DFT results

La3TiAl2O9 (Cmmm), V(Al)^{0} center, simulation box of 30 atoms by HSEsol -> net spin moment of the cell 1 μB, largest spin moment on one atom 0.640 μB
MgV4O8 (Pm), neutral Mg-on-V antisite (site 4 of 4), 26-atom cell by HSE06 -> net spin moment of the cell 9 μB, largest spin moment on one atom 1.426 μB
PNO (P32), Si substituting for P, 1 in 18 by MGGAC -> net spin moment of the cell 1.002 μB, largest spin moment on one atom 0.446 μB
Hg2ZnSTe2 (Cm), Sb(Te) center (site 2 of 4), 1-in-12 replacement by r2SCAN+rVV10 (remark: doubtful) -> net spin moment of the cell 0.250 μB, largest spin moment on one atom 0.047 μB
Li4Ti5O12 (C2/c), Ga(Ti) center (site 1 of 3), 1-in-10 replacement by r2SCAN -> net spin moment of the cell 1 μB, largest spin moment on one atom 0.762 μB
SrTaNO2 (Pm), V(O)^{0} center (site 2 of 6), simulation box of 30 atoms by PBEsol -> net spin moment of the cell 0.081 μB, largest spin moment on one atom 0.012 μB
Mn3O4 (I41/a), neutral O vacancy, 28-atom cell by LDA+U -> net spin moment of the cell 12 μB, largest spin moment on one atom 4.597 μB
Fr2ZnTe2 (C2/c), Bi substituting for Te, 1 in 12 by N12 -> net spin moment of the cell 1.003 μB, largest spin moment on one atom 0.297 μB